In-Ga-Zn oxide (amorphous, 2:1:3 metal atomic ratio), O atom (bonded to 1 In and 3 Zn; 2.31 Å from the defect) at an O vacancy holding two H (charge +2; as one H on metal and a hydroxyl; the missing O was bonded to 3 In and 1 Zn; nearest metals In at 2.0 Å, Zn at 2.3 Å, In at 2.4 Å, In at 2.8 Å and Zn at 2.8 Å); r2SCAN (remark: not checked against measurements; a learned potential made the glass; without the cell's charged background, about 0.2 eV higher per unit of positive charge; with the core hole its sign may differ); initial-state ΔBE(O 1s) vs. the O mean in the defect-free film -0.18 eV; O 1s binding energy shift without final-state effects, relative to the same atom in the absence of the defect 0.57 eV
interstitial H near the Al<sub>2</sub>O<sub>3</sub>/In<sub>0.5</sub>Ga<sub>0.5</sub>As(110) interface, 0.1 Å into the amorphous Al2O3 from interface 2, the lower (110) face of In0.5Ga0.5As against Al2O3, bonded to 1 As at charge +1, bonded to 1 As at charge -1; HSE06 (remark: one site in one model; one charge is only metastable; this method missed its lab check; includes rebonding); optical (vertical) defect level for charge 0 → +1, referenced to the valence band edge of In<sub>0.5</sub>Ga<sub>0.5</sub>As 0.85 eV; structural relaxation energy after vertical charging, q = 0 to q = +1 0.53 eV; ΔQ (+1/0) 10.4 amu^½ Å
h-BN (P63/mmc), N on B's site next to a vacancy of B, at the measured lattice, charge +1, spin 1, about C2v symmetry, nucleus: B with 3 N at 1.47 to 1.48 Å, 2.46 Å from the atom with the most spin; r²SCAN on HSE06 geometries (remark: in a test radical the isotropic part was over 25% off the all-electron value); ¹¹B isotropic HFCC 0.61 MHz; ¹¹B anisotropic hyperfine constant b (A∥ = a + 2b) 1.67 MHz
the aqueous cleavage of the Si-N bond of Si(CH2SiH3)(OH)2-NHSiH3 (a cluster model of SiCN) by two HF, 3 further explicit waters, etchant at 1 mol/L, its parts already together, associative path; LC-ωPBE-D3(BJ)/SMD//B3LYP-D4 (remark: this method missed its lab check); Gibbs energy change ΔG for forming the prereaction complex from the separated reactants at 25 °C 19.3 kJ mol⁻¹; ΔG of TS1 for Si-F bond formation at 25 °C with respect to the separate reactants 42.9 kJ mol⁻¹; Gibbs free energy of the intermediate (adduct) relative to the separated reactants at 25 °C 3.9 kJ mol⁻¹; ΔG of TS2 vs. separated reactants (Si–N cleavage, 25 °C) 7.8 kJ mol⁻¹; ΔG<sub>PC</sub> relative to isolated reactants (T = 25 °C) -41.2 kJ mol⁻¹
reaction SiH2Cl2* → SiHCl2* + H* on Si-terminated CoSi2(111) precovered with 2.7 Me-amd per nm², 1.49 nm² cell, Me-amd: N,N'-dimethylacetamidinate; optB88-vdW//rev-vdW-DF2 (remark: not checked against measurements; the layer rearranges into a lower form than its reference; the layer has a lower arrangement that the search missed); reaction energy with each species adsorbed separately -0.57 eV
second intermediate in the aqueous cleavage of the In-O bond of In(OH)2(H2O)-OSi(OH)3 (a cluster model of a silicate of In) by H3PO4, 3 further explicit waters, etchant at 1 mol/L, a path on which the metal first binds the new group; at this point: with the bond whole and a new group other than water on the metal; B3LYP-D4/C-PCM; interatomic distance r(In-O) for the bond to the departing group 2.268 Å
rocksalt-structured AlN with 16.7% of its cation sites taken by In and 16.7% by Gd, unstressed, disorder represented by a single Al<sub>32</sub>In<sub>8</sub>Gd<sub>8</sub>N<sub>48</sub> quasirandom cell; LDA (remark: not checked against measurements); lattice parameter a 4.341 Å
diamond cubic silicon, pair made of selenium at a substitutional site and tin at a substitutional site (Se<sub>Si</sub>–Sn<sub>Si</sub>), charge +1, spin 1/2, about C3v symmetry, nucleus: Si with 4 Si at 2.35 to 2.36 Å, 5.81 Å from the atom with the most spin, mean of 3 alike; DD-PBE0 on HSE06 geometries (remark: probably depends on the cell's size; the isotropic part lacks core polarization); ²⁹Si isotropic hyperfine coupling constant -14.2 MHz; b(²⁹Si) (A∥ = a + 2b) -0.36 MHz